ordered In0.5Ga0.5P0.5Sb0.5 [P222_1] by DFT-PBEsol → enthalpy of formation -0.12 eV atom⁻¹
Ag8Ge [I4/mmm] by DFT-HSE06 → enthalpy of formation 0.05 eV atom⁻¹
Cs2ReF6 [P-3m1] by DFT-PBEsol → V/N 18.6 Å³ per atom
Ti4Co3 [R-3] by DFT-PBEsol → magnetic moment 0.18 Bohr magnetons per atom